At the r2SCAN ΔSCF on r2SCAN+rVV10 geometries level, an F atom (in F2S, which has no bond to the surface; bonded to S; one of 2 alike) of reacted SF4 (split into F2S (with no bond to the surface) and 2 × F (on Si)) on 2×1-reconstructed Si(100) slab with both atoms of every dimer singly Cl-terminated (coverage 0.85 per nm²) (remark: not checked against measurements; other products may be lower) shows a ΔEIS(F 1s) relative to F bonded to S in gaseous SF4, averaged over 4 such F atoms of -0.23 eV.

According to r2SCAN ΔSCF on r2SCAN+rVV10 geometries, an F atom (bonded to 3 La of the surface; F-surface La 2.45 to 2.60 Å; one of 2 alike) of reacted NF3 (split into NO (with O from the slab, on La and O) and 3 × F (on La)) on bare hexagonal La2O3(0001) (coverage 0.83 per nm²) (remark: not checked against measurements; other products may be lower) has an initial-state component of the F 1s binding energy shift with respect to F bound to N in gaseous NF3 of -4.74 eV.

According to r2SCAN ΔSCF on r2SCAN+rVV10 geometries, an F atom (bonded to Mo; one of 2 alike) of intact adsorbed MoF6 on hydroxylated monoclinic HfO2(-111) slab carrying 2.3 terminal OH groups, 2.3 bridging OH groups and 2.3 H2O molecules per square nanometer of surface (coverage 0.76 per nm²) (remark: not checked against measurements; a bond of the surface opens) has an initial-state component of the F 1s binding energy shift with respect to F bound to Mo in gaseous MoF6 of -1.93 eV.

At the r2SCAN ΔSCF on r2SCAN+rVV10 geometries level, an F atom (in a molecule with no bond to the surface; bonded to Br) of intact adsorbed BrF3 on α-cristobalite SiO2 (101) with silanol number αOH = 4.9 nm⁻² (single silanols) (coverage 0.61 per nm²) (remark: not checked against measurements) shows an initial-state part of the F 1s shift (relative to F bonded to Br in gaseous BrF3, 1.74 Å from its heavy neighbour) of -0.44 eV.